Relaxed structures from a DFT study of a Ga dangling bond (backed by three N) near the interface of SiO2 on the polar faces of GaN

They can include metastable forms and reference structures, such as a clean host or a free molecule. Learned potentials proposed many of the starting structures, and made any amorphous part.

A reaction's end (ClGa79H6N75O73Si33, net moment 1 μB), relaxed in r2SCAN:
267
Lattice="11.4786 0 0 -0.4415 11.4701 0 0.483 -0.349 25.1699" pbc="T T T"
N 2.285 8.904 0.448
N 8.447 7.247 0.511
N 4.583 11.155 0.597
N 9.369 4.229 0.703
N 6.235 4.928 0.748
N 3.209 5.783 0.719
N 0.105 6.529 0.715
N 5.396 8.056 0.691
N 1.881 0.512 0.849
N 10.699 9.61 0.83
N 7.712 10.392 0.833
N 10.303 1.233 0.907
N 7.185 1.97 0.892
N 0.999 3.52 0.851
N 4.095 2.771 0.959
Ga 4.061 9.394 1.222
Ga 3.712 0.93 1.344
Ga 8.001 5.477 1.268
Ga 1.865 7.11 1.268
Ga 10.241 7.782 1.255
Ga 7.187 8.591 1.325
Ga 1.014 10.143 1.329
Ga 6.75 0.155 1.372
Ga 8.965 2.477 1.433
Ga 2.751 4.046 1.44
Ga 11.11 4.789 1.362
Ga 4.984 6.247 1.376
Ga 0.553 1.755 1.497
Ga 5.867 3.23 1.521
Ga 9.441 10.933 1.49
N 10.241 7.821 3.245
N 4.079 9.362 3.225
N 6.741 0.165 3.335
N 3.672 0.938 3.326
N 11.137 4.772 3.322
N 8.048 5.541 3.259
N 4.972 6.301 3.319
N 1.886 7.092 3.252
N 7.178 8.58 3.277
N 1.012 10.116 3.289
N 0.574 1.727 3.417
N 8.941 2.485 3.385
N 5.858 3.236 3.435
N 2.757 4.027 3.375
N 9.406 10.89 3.413
Ga 0.11 6.57 3.909
Ga 8.497 7.307 3.937
Ga 5.404 8.094 3.924
Ga 2.337 8.857 3.937
Ga 10.729 9.585 3.947
Ga 1.905 0.427 3.958
Ga 10.278 1.216 4.014
Ga 7.18 1.943 4.002
Ga 4.075 2.725 4
Ga 0.988 3.523 4
Ga 9.366 4.287 3.963
Ga 6.305 5.042 3.98
Ga 3.202 5.821 3.958
Ga 7.623 10.36 3.965
Ga 4.535 11.126 3.955
N 1.893 0.428 5.908
N 7.167 1.955 5.937
N 0.99 3.509 5.934
N 9.368 4.29 5.915
N 6.296 5.045 5.929
N 3.214 5.813 5.914
N 0.121 6.569 5.885
N 8.501 7.322 5.899
N 5.419 8.089 5.899
N 2.343 8.859 5.907
N 10.739 9.6 5.9
N 7.623 10.364 5.919
N 4.539 11.131 5.921
N 10.279 1.208 5.957
N 4.074 2.736 5.952
Ga 8.932 2.493 6.527
Ga 11.143 4.783 6.54
Ga 1.885 7.076 6.54
Ga 10.264 7.833 6.544
Ga 9.401 10.867 6.533
Ga 6.75 0.171 6.567
Ga 3.647 0.935 6.554
Ga 0.586 1.711 6.555
Ga 5.858 3.256 6.555
Ga 2.748 4.033 6.553
Ga 8.049 5.554 6.589
Ga 4.978 6.312 6.575
Ga 7.184 8.589 6.57
Ga 4.109 9.353 6.567
Ga 1.011 10.129 6.558
N 6.76 0.178 8.525
N 3.644 0.941 8.507
N 0.604 1.7 8.507
N 8.916 2.489 8.451
N 5.853 3.264 8.504
N 2.727 4.044 8.497
N 11.145 4.77 8.488
N 8.036 5.551 8.547
N 1.898 7.078 8.505
N 10.258 7.845 8.498
N 7.192 8.594 8.534
N 4.126 9.354 8.547
N 1.024 10.143 8.527
N 9.418 10.862 8.474
N 4.982 6.305 8.551
Ga 10.262 1.217 9.009
Ga 7.171 1.983 9.142
Ga 4.063 2.762 9.063
Ga 9.372 4.251 9.115
Ga 0.1 6.566 9.082
Ga 2.335 8.868 9.114
Ga 4.547 11.172 9.13
Ga 1.908 0.439 9.227
Ga 0.976 3.488 9.167
Ga 6.28 5.018 9.239
Ga 3.221 5.788 9.171
Ga 8.513 7.324 9.217
Ga 5.46 8.067 9.208
Ga 10.744 9.61 9.179
Ga 7.67 10.379 9.165
N 10.227 1.25 10.887
N 4.009 2.801 10.945
N 9.367 4.231 11.028
N 0.123 6.579 11.011
N 7.132 1.985 11.1
N 0.926 3.438 11.144
N 2.366 8.862 11.112
N 10.809 9.63 11.14
N 7.735 10.4 11.115
N 4.536 11.185 11.11
N 3.21 5.794 11.164
N 8.5 7.305 11.173
N 5.469 8.084 11.222
N 1.949 0.447 11.297
N 6.234 4.989 11.251
Ga 1.867 7.068 11.466
Ga 4.142 9.387 11.51
Ga 11.113 4.793 11.646
Ga 9.532 10.971 11.644
Ga 6.802 0.187 11.721
Ga 0.44 1.607 11.684
Ga 8.925 2.467 11.691
Ga 5.733 3.153 11.732
Ga 3.76 1.089 11.754
Ga 2.7 3.978 11.8
Ga 8.059 5.487 11.75
Ga 10.298 7.834 11.894
Ga 7.273 8.639 11.877
Ga 1.049 10.105 11.942
Ga 4.957 6.301 11.959
O 10.987 0.327 13.164
O 4.86 2.006 13.199
H 2.708 3.837 13.312
O 8.986 1.991 13.447
O 11.042 5.318 13.374
O 6.635 -0.18 13.455
O 8.338 5.091 13.485
O 7.351 8.901 13.674
O 1.42 9.673 13.666
O 4.929 6.365 13.775
Si 9.85 0.892 14.253
Si 9.718 5.272 14.275
Si 7.072 10.325 14.398
O 3.065 7.888 14.739
O 8.514 11.072 14.697
Si 4.928 2.321 14.821
O 6.048 3.514 14.905
Si 2.371 9.352 14.92
O 3.591 10.441 14.919
Si 3.973 6.568 15.063
O 9.582 6.699 15.123
O 2.987 5.274 15.155
O 3.463 2.742 15.36
O 9.918 4.112 15.357
O 10.597 1.558 15.517
O 5.392 1.075 15.723
O 0.953 3.39 15.713
H 11.038 6.843 15.733
O 6.132 10.182 15.727
Si 2.48 3.922 15.894
O 7.354 5.73 15.963
Si 4.726 10.958 15.97
Si 10.885 3.058 16.082
Si 6.775 4.202 16.187
Cl 0.679 6.494 16.329
Si 8.51 6.832 16.343
O 1.608 9.461 16.332
O 4.76 6.749 16.509
O 8.253 8.428 16.574
O 7.858 3.18 16.805
O 10.565 9.761 16.878
O 5.6 4.397 17.291
O 2.625 4.165 17.46
Si 9.061 9.544 17.461
Si 0.571 9.586 17.546
O 4.183 10.698 17.472
O 10.369 3.096 17.637
O 8.173 10.891 17.665
Si 5.281 5.9 17.827
O 9.125 6.353 17.767
Si 8.803 3.084 18.131
O 0.971 10.9 18.434
O 6.639 6.385 18.628
O 0.623 8.328 18.576
O 8.495 1.72 18.921
Si 2.771 4.849 18.895
O 4.093 5.798 18.912
Si 8.008 0.189 18.985
Si 8.174 5.913 19.014
O 9.348 9.06 18.986
Si 4.419 11.197 18.999
O 6.418 0.107 19.086
O 8.378 4.305 19.125
O 1.499 5.786 19.231
O 4.016 1.089 19.276
Si 1.066 7.266 19.717
O 2.924 3.595 19.881
Si 1.206 -0.171 20.001
O 4.012 9.979 20.013
O 1.68 1.345 20.323
Si 3.153 2.054 20.266
Si 9.451 10.01 20.308
O 8.134 10.938 20.328
O 10.686 11.053 20.345
O 8.658 6.592 20.393
O 2.374 7.893 20.431
O 11.29 7.025 20.734
Si 2.881 9.326 20.983
O 1.624 10.344 20.978
Si 9.804 7.304 21.293
O 9.567 8.899 21.459
O 3.986 2.207 21.642
O 5.365 0.06 22.316
O 3.264 9.031 22.544
Si 4.84 1.494 22.793
O 9.634 6.725 22.821
O 5.762 8.983 23.4
O 4.908 4.495 23.513
O 11.064 4.612 23.549
O 1.119 7.687 23.514
O 6.042 2.262 23.575
O 9.767 2.259 23.621
O 8.352 4.435 23.636
O 2.319 5.078 23.56
O 1.116 1.248 23.739
O 6.968 6.59 23.664
O 7.785 -0.217 23.801
O 4.273 6.943 23.798
O 8.35 8.665 23.806
Si 2.265 8.757 23.808
Ga 5.599 10.72 23.768
O 9.913 10.69 23.816
O 3.696 1.046 23.929
Ga 0.754 5.935 23.92
Si 8.523 7.078 23.938
O 1.58 10.244 23.885
Si 9.784 3.799 24.047
Ga 6.594 4.032 23.966
Ga 10.851 0.93 24.101
Si 3.768 5.418 24.09
Si 5.731 7.588 24.089
Si 8.447 10.199 24.23
Si 2.298 0.32 24.257
H 7.64 1.591 25.035
H 1.492 3.119 24.997
H 11.132 9.383 24.983
H 4.656 2.449 25.113

A reaction's end (ClGa79H6N75O73Si33, net moment 1 μB), relaxed in r2SCAN:
267
Lattice="11.4786 0 0 -0.4415 11.4701 0 0.483 -0.349 25.1699" pbc="T T T"
N 2.285 8.875 0.434
N 8.449 7.234 0.508
N 4.581 11.138 0.593
N 9.364 4.213 0.697
N 6.235 4.913 0.741
N 3.208 5.764 0.717
N 0.101 6.509 0.714
N 5.4 8.039 0.683
N 1.874 0.49 0.844
N 0.996 3.503 0.844
N 10.697 9.594 0.821
N 7.709 10.377 0.825
N 10.299 1.219 0.9
N 7.18 1.956 0.887
N 4.095 2.758 0.961
Ga 4.059 9.375 1.211
Ga 3.708 0.916 1.335
Ga 7.999 5.465 1.266
Ga 1.863 7.089 1.263
Ga 10.239 7.766 1.251
Ga 7.185 8.576 1.321
Ga 1.014 10.12 1.318
Ga 6.747 0.141 1.369
Ga 8.959 2.462 1.428
Ga 2.747 4.03 1.439
Ga 11.105 4.769 1.359
Ga 4.983 6.232 1.372
Ga 0.55 1.738 1.49
Ga 5.865 3.219 1.521
Ga 9.438 10.918 1.483
N 1.88 7.079 3.245
N 10.232 7.811 3.24
N 4.074 9.351 3.214
N 6.734 0.157 3.33
N 3.667 0.93 3.317
N 11.128 4.761 3.316
N 8.039 5.534 3.256
N 4.967 6.291 3.314
N 7.17 8.571 3.274
N 1.006 10.105 3.278
N 0.567 1.719 3.409
N 8.931 2.478 3.379
N 5.852 3.231 3.434
N 2.75 4.017 3.371
N 9.397 10.881 3.406
Ga 1.9 0.419 3.946
Ga 0.101 6.56 3.9
Ga 8.488 7.299 3.935
Ga 5.396 8.084 3.922
Ga 2.333 8.845 3.926
Ga 10.722 9.577 3.937
Ga 4.527 11.116 3.949
Ga 10.269 1.21 4.004
Ga 7.171 1.936 4.002
Ga 4.069 2.717 3.998
Ga 0.982 3.515 3.994
Ga 9.356 4.279 3.959
Ga 6.297 5.035 3.984
Ga 3.197 5.81 3.954
Ga 7.613 10.351 3.96
N 1.887 0.429 5.894
N 10.265 1.211 5.945
N 7.153 1.954 5.938
N 4.066 2.737 5.949
N 0.981 3.51 5.926
N 9.353 4.29 5.911
N 6.284 5.045 5.935
N 3.207 5.808 5.906
N 0.107 6.563 5.872
N 8.485 7.319 5.9
N 5.406 8.084 5.899
N 2.335 8.853 5.89
N 10.727 9.598 5.889
N 7.606 10.361 5.913
N 4.528 11.127 5.914
Ga 3.641 0.936 6.547
Ga 0.576 1.711 6.537
Ga 8.918 2.496 6.525
Ga 11.129 4.778 6.534
Ga 1.874 7.07 6.523
Ga 10.253 7.829 6.532
Ga 1.007 10.127 6.533
Ga 9.385 10.869 6.512
Ga 6.734 0.17 6.567
Ga 5.845 3.257 6.563
Ga 2.738 4.034 6.555
Ga 8.036 5.552 6.595
Ga 4.962 6.31 6.587
Ga 7.166 8.587 6.57
Ga 4.095 9.35 6.566
N 8.897 2.502 8.45
N 6.742 0.183 8.527
N 3.644 0.951 8.498
N 0.588 1.707 8.484
N 5.84 3.275 8.515
N 2.715 4.052 8.498
N 11.125 4.765 8.479
N 1.877 7.071 8.47
N 10.245 7.849 8.488
N 7.167 8.599 8.54
N 4.105 9.356 8.543
N 1.021 10.149 8.492
N 9.393 10.875 8.45
N 8.019 5.559 8.559
N 4.96 6.309 8.566
Ga 10.248 1.228 8.985
Ga 7.155 1.988 9.147
Ga 4.048 2.772 9.073
Ga 9.357 4.259 9.131
Ga 0.1 6.558 9.062
Ga 2.308 8.845 9.107
Ga 10.738 9.636 9.11
Ga 4.529 11.17 9.136
Ga 1.901 0.45 9.189
Ga 0.965 3.491 9.157
Ga 3.184 5.807 9.196
Ga 8.492 7.335 9.199
Ga 5.428 8.073 9.223
Ga 7.651 10.386 9.159
Ga 6.262 5.029 9.26
N 10.217 1.261 10.861
N 3.999 2.816 10.96
N 0.083 6.563 10.975
N 7.121 1.992 11.106
N 0.915 3.447 11.13
N 9.343 4.236 11.054
N 2.322 8.841 11.059
N 10.8 9.659 11.066
N 7.721 10.411 11.111
N 4.522 11.184 11.125
N 1.938 0.474 11.218
N 3.163 5.817 11.165
N 8.497 7.343 11.18
N 5.432 8.097 11.249
N 6.232 5.012 11.287
Ga 4.068 9.391 11.526
Ga 10.301 7.862 11.627
Ga 9.525 10.989 11.606
Ga 6.785 0.196 11.731
Ga 3.741 1.093 11.743
Ga 0.439 1.617 11.651
Ga 8.92 2.458 11.689
Ga 5.724 3.164 11.749
Ga 11.099 4.787 11.664
Ga 1.812 7.069 11.685
Ga 2.682 4.004 11.803
Ga 8.063 5.508 11.792
Ga 7.231 8.663 11.883
Ga 1.073 10.139 11.871
Ga 4.904 6.302 11.975
O 11.065 0.333 13.112
O 4.88 2.034 13.215
H 0.993 7.465 13.239
H 2.675 3.897 13.322
O 9.048 1.96 13.437
O 11.127 5.214 13.418
O 6.702 -0.113 13.483
O 8.438 5.331 13.534
O 1.873 10.036 13.508
Cl 11.014 8.271 13.745
O 7.336 8.925 13.681
O 4.803 6.288 13.799
Si 9.939 0.873 14.228
Si 9.819 5.25 14.352
Si 7.137 10.366 14.398
O 8.624 11.033 14.643
Si 4.959 2.392 14.828
O 3.076 7.974 14.76
O 6.111 3.559 14.9
Si 2.513 9.498 14.882
O 3.778 10.478 15.029
Si 3.904 6.607 15.103
O 3.49 2.886 15.305
O 9.851 3.928 15.264
O 2.77 5.441 15.305
O 9.845 6.489 15.419
O 10.692 1.489 15.518
O 5.411 1.182 15.79
O 0.918 3.47 15.767
O 6.286 10.31 15.788
Si 2.453 3.974 15.926
Si 10.871 3.009 16.082
O 7.454 5.709 16.059
Si 4.87 11.053 16.056
Si 6.815 4.205 16.222
O 1.55 9.554 16.173
O 4.763 6.761 16.514
Si 8.664 6.751 16.468
O 8.355 8.355 16.613
O 7.832 3.136 16.875
O 10.563 9.828 16.87
O 5.598 4.408 17.28
O 2.674 4.057 17.5
Si 9.093 9.52 17.492
Si 0.581 9.555 17.454
O 4.314 10.742 17.537
O 10.352 3.093 17.635
O 8.168 10.837 17.732
Si 5.28 5.903 17.832
O 9.167 6.327 17.946
Si 8.802 3.06 18.18
O 0.63 8.134 18.263
O 1.04 10.753 18.467
O 6.624 6.357 18.677
Si 2.779 4.82 18.897
O 4.076 5.8 18.901
O 8.567 1.683 18.97
O 9.438 9.043 19.011
Si 4.918 -0.259 19.077
Si 8.05 0.163 19.056
Si 8.14 5.873 19.113
O 6.466 0.133 19.225
O 8.351 4.26 19.195
O 1.478 5.742 19.158
O 4.057 1.097 19.319
Si 1.018 7.236 19.567
O 2.943 3.613 19.937
Si 1.245 -0.19 19.993
O 4.034 9.961 20.031
O 1.683 1.35 20.241
Si 3.158 2.058 20.28
O 2.273 7.96 20.283
Si 9.509 9.989 20.336
O 10.73 11.045 20.347
O 8.186 10.9 20.385
O 8.588 6.567 20.5
O 11.242 7.026 20.596
Si 2.864 9.309 20.954
O 1.675 10.402 21.027
Si 9.808 7.285 21.296
O 9.617 8.883 21.488
O 3.95 2.188 21.68
O 5.341 0.039 22.326
O 3.238 8.916 22.491
Si 4.833 1.478 22.809
O 9.686 6.72 22.839
O 5.745 8.965 23.394
O 4.904 4.462 23.515
O 11.072 4.576 23.544
O 1.092 7.667 23.513
O 6.051 2.241 23.57
O 9.761 2.236 23.618
O 8.356 4.42 23.625
O 2.319 5.07 23.556
O 1.118 1.213 23.724
O 6.983 6.575 23.652
O 7.784 -0.236 23.789
O 4.288 6.912 23.795
O 8.345 8.648 23.796
Si 2.264 8.716 23.788
Ga 5.599 10.702 23.769
O 9.913 10.672 23.811
Ga 0.746 5.912 23.923
Si 8.539 7.063 23.932
O 1.628 10.22 23.863
O 3.701 1.039 23.957
Si 9.783 3.777 24.042
Ga 6.597 4.014 23.961
Ga 10.852 0.912 24.096
Si 3.77 5.395 24.089
Si 5.741 7.568 24.081
Si 8.446 10.182 24.222
Si 2.304 0.296 24.253
H 7.632 1.579 25.031
H 1.49 3.106 24.99
H 11.127 9.363 24.973
H 4.654 2.443 25.116

A reaction's end (ClGa79H6N75O73Si33, net moment 1 μB), relaxed in r2SCAN:
267
Lattice="11.4786 0 0 -0.4415 11.4701 0 0.483 -0.349 25.1699" pbc="T T T"
N 2.259 8.876 0.434
N 8.424 7.233 0.495
N 4.555 11.133 0.59
N 9.337 4.211 0.692
N 6.208 4.91 0.738
N 3.182 5.762 0.709
N 0.076 6.507 0.706
N 5.374 8.034 0.677
N 1.843 0.484 0.845
N 0.967 3.498 0.842
N 10.669 9.589 0.818
N 7.682 10.371 0.817
N 10.272 1.216 0.898
N 7.152 1.95 0.885
N 4.065 2.754 0.958
Ga 10.212 7.762 1.244
Ga 4.033 9.37 1.21
Ga 3.679 0.91 1.33
Ga 7.972 5.464 1.257
Ga 1.837 7.087 1.258
Ga 7.159 8.571 1.314
Ga 0.984 10.115 1.32
Ga 6.72 0.134 1.366
Ga 8.93 2.458 1.423
Ga 2.719 4.027 1.433
Ga 11.078 4.767 1.353
Ga 4.955 6.229 1.367
Ga 0.521 1.733 1.491
Ga 5.837 3.213 1.515
Ga 9.409 10.913 1.477
N 8.007 5.528 3.248
N 1.848 7.073 3.242
N 10.201 7.804 3.234
N 4.042 9.343 3.213
N 6.703 0.147 3.327
N 3.635 0.92 3.315
N 11.097 4.754 3.311
N 4.934 6.285 3.309
N 7.138 8.564 3.268
N 0.974 10.096 3.279
N 0.536 1.709 3.41
N 8.899 2.468 3.374
N 5.819 3.222 3.428
N 2.719 4.01 3.366
N 9.366 10.871 3.401
Ga 1.869 0.408 3.947
Ga 9.323 4.271 3.95
Ga 3.164 5.803 3.949
Ga 0.069 6.553 3.896
Ga 8.457 7.292 3.928
Ga 5.364 8.077 3.918
Ga 2.3 8.838 3.928
Ga 10.69 9.568 3.936
Ga 4.495 11.107 3.947
Ga 10.237 1.199 4
Ga 7.138 1.927 3.995
Ga 4.036 2.708 3.991
Ga 0.95 3.507 3.988
Ga 6.263 5.027 3.975
Ga 7.583 10.343 3.959
N 1.851 0.411 5.898
N 10.229 1.192 5.942
N 7.114 1.941 5.93
N 4.028 2.723 5.943
N 0.947 3.496 5.92
N 9.315 4.277 5.9
N 6.243 5.034 5.925
N 3.169 5.799 5.901
N 0.07 6.555 5.87
N 8.45 7.311 5.892
N 5.369 8.075 5.896
N 2.297 8.843 5.895
N 10.692 9.586 5.89
N 7.574 10.351 5.915
N 4.492 11.114 5.914
Ga 3.605 0.924 6.547
Ga 0.539 1.696 6.531
Ga 8.881 2.479 6.511
Ga 2.704 4.023 6.548
Ga 11.092 4.766 6.519
Ga 1.837 7.059 6.525
Ga 10.215 7.82 6.533
Ga 0.966 10.113 6.546
Ga 9.354 10.853 6.521
Ga 6.698 0.158 6.565
Ga 5.807 3.245 6.554
Ga 7.996 5.543 6.577
Ga 4.924 6.301 6.581
Ga 7.129 8.577 6.566
Ga 4.058 9.339 6.569
N 8.857 2.477 8.432
N 6.702 0.168 8.526
N 3.603 0.936 8.5
N 0.548 1.685 8.476
N 5.798 3.258 8.505
N 2.681 4.04 8.49
N 11.084 4.746 8.46
N 7.971 5.548 8.536
N 1.836 7.059 8.474
N 10.2 7.835 8.492
N 7.126 8.588 8.535
N 4.063 9.343 8.55
N 0.973 10.129 8.514
N 9.364 10.849 8.466
N 4.918 6.3 8.56
Ga 10.209 1.211 8.985
Ga 7.116 1.977 9.138
Ga 4.008 2.758 9.073
Ga 0.93 3.472 9.134
Ga 9.306 4.242 9.09
Ga 0.052 6.538 9.052
Ga 2.268 8.83 9.12
Ga 4.49 11.158 9.139
Ga 1.86 0.435 9.193
Ga 6.217 5.013 9.243
Ga 3.146 5.794 9.197
Ga 8.444 7.317 9.193
Ga 5.392 8.061 9.221
Ga 10.697 9.605 9.153
Ga 7.613 10.372 9.16
N 10.174 1.242 10.861
N 3.955 2.803 10.963
N 9.279 4.221 10.998
N 0.038 6.533 10.958
N 7.081 1.984 11.093
N 0.882 3.421 11.096
N 2.28 8.819 11.081
N 7.682 10.401 11.109
N 4.48 11.17 11.136
N 1.898 0.457 11.223
N 3.123 5.809 11.17
N 8.427 7.318 11.173
N 5.399 8.089 11.249
N 10.76 9.615 11.153
N 6.177 4.995 11.258
Ga 4.033 9.37 11.527
Ga 11.042 4.743 11.587
Ga 9.482 10.977 11.63
Ga 6.748 0.191 11.719
Ga 3.701 1.084 11.746
Ga 0.396 1.606 11.65
Ga 8.878 2.459 11.676
Ga 5.685 3.155 11.748
Ga 1.749 7.045 11.656
Ga 10.226 7.805 11.678
Ga 2.631 3.993 11.799
Ga 8.003 5.477 11.765
Ga 7.194 8.661 11.896
Ga 1.05 10.13 11.893
Ga 4.874 6.291 11.966
O 11.019 0.351 13.117
O 4.873 2.08 13.228
H 2.592 3.918 13.322
H 10.946 7.661 13.28
O 9.05 2.05 13.442
O 10.983 4.958 13.36
O 6.699 -0.046 13.48
O 8.323 5.206 13.509
O 1.792 10.042 13.553
O 7.344 8.996 13.683
O 4.855 6.287 13.79
Cl 0.975 7.251 13.822
Si 9.924 0.95 14.232
Si 9.721 5.219 14.3
Si 7.12 10.434 14.408
O 8.591 11.132 14.689
Si 4.973 2.466 14.835
O 3.387 8.161 14.794
O 6.142 3.612 14.898
Si 2.55 9.566 14.894
O 3.681 10.709 15.026
Si 4.037 6.697 15.122
O 9.777 6.636 15.161
O 3.511 2.998 15.294
O 9.835 4.086 15.431
O 2.851 5.577 15.364
O 10.738 1.611 15.462
O 5.433 1.281 15.826
O 0.945 3.615 15.779
O 6.226 10.36 15.772
Si 2.496 4.091 15.936
O 7.511 5.731 16.032
Si 10.912 3.105 16.097
Si 4.837 11.151 16.056
Si 6.87 4.228 16.218
O 1.612 9.49 16.201
Si 8.709 6.817 16.365
O 4.902 6.815 16.522
O 8.388 8.413 16.577
O 7.871 3.14 16.872
O 10.616 9.846 16.861
O 5.671 4.444 17.297
O 2.73 4.12 17.51
Si 0.626 9.559 17.465
Si 9.136 9.558 17.473
O 4.299 10.8 17.537
O 10.416 3.072 17.657
O 8.219 10.882 17.713
Si 5.379 5.946 17.838
O 9.266 6.367 17.826
Si 8.855 3.075 18.169
O 0.65 8.153 18.297
O 1.091 10.771 18.457
O 6.733 6.412 18.646
Si 2.866 4.876 18.909
O 4.165 5.855 18.901
Si 8.09 0.191 19.044
O 8.589 1.718 18.986
Si 8.26 5.927 19.03
O 9.468 9.072 18.992
Si 4.95 -0.224 19.078
O 8.449 4.317 19.146
O 6.506 0.139 19.197
O 1.563 5.788 19.191
O 4.115 1.142 19.345
Si 1.076 7.27 19.599
O 3.031 3.662 19.941
Si 1.284 -0.144 19.972
O 4.077 10 20.041
O 1.708 1.405 20.187
Si 3.189 2.099 20.279
O 2.32 8.022 20.299
Si 9.55 10.015 20.32
O 10.771 11.073 20.323
O 8.694 6.613 20.423
O 8.225 10.923 20.372
O 11.318 7.045 20.643
Si 2.901 9.372 20.971
O 1.723 10.48 21.029
Si 9.863 7.314 21.292
O 9.673 8.913 21.476
O 3.917 2.2 21.713
O 5.334 0.049 22.321
O 3.241 8.971 22.516
Si 4.81 1.475 22.822
O 9.675 6.73 22.823
O 5.738 8.964 23.39
O 4.889 4.474 23.503
O 11.048 4.579 23.54
O 2.299 5.06 23.549
O 1.095 7.658 23.496
O 6.02 2.241 23.593
O 9.738 2.238 23.612
O 8.333 4.423 23.618
O 6.965 6.579 23.642
O 1.096 1.218 23.725
O 7.76 -0.233 23.787
O 4.262 6.917 23.787
Si 2.245 8.724 23.79
O 8.336 8.653 23.773
Ga 5.576 10.699 23.766
O 9.89 10.678 23.809
Ga 0.73 5.909 23.915
Si 8.522 7.067 23.915
O 1.571 10.213 23.87
O 3.682 1.007 23.963
Si 9.759 3.778 24.037
Ga 6.575 4.016 23.96
Ga 10.829 0.916 24.094
Si 3.748 5.396 24.08
Si 5.719 7.566 24.074
Si 8.423 10.184 24.213
Si 2.272 0.288 24.254
H 7.602 1.572 25.029
H 1.461 3.097 24.988
H 11.102 9.362 24.971
H 4.631 2.439 25.114
